{"compound": "rhombohedral Sb", "method": "GGA-PBEsol", "density of states within about 0.4 eV of the Fermi level [states/eV per atom]": 0.254}